First-principles data

| Formula | Space group | System | expt. | Method | Calculated widest band gap in the vicinity of the Fermi level [eV] | Calculated E_gap (HOMO-LUMO) [eV] |
|---|---|---|---|---|---|---|
| zinc-blende InAs | F-43m, cubic | neutral V_As, 32-atom supercell | undoped InAs (cubic, F-43m): band gap = 0.36 eV (300 K) | DFT-PBEsol | 0.345 | 0.000 |